First-principles data

crystal & space group & case & functional & distance from the Sr atom to its nearest neighbour, P (charge 0) [Å] & displacement of the Sr atom from the lattice site (charge 0) [Å] & distance from the Sr atom to its nearest neighbour, P (charge -1) [Å] & displacement of the Sr atom from the lattice site (charge -1) [Å] \\
\hline
Ga3AlP4 & P-43m & Sr on Al's site, an ordered alloy & DFT-r2SCAN & 2.74 & 0.66 & 2.75 & 0.10 \\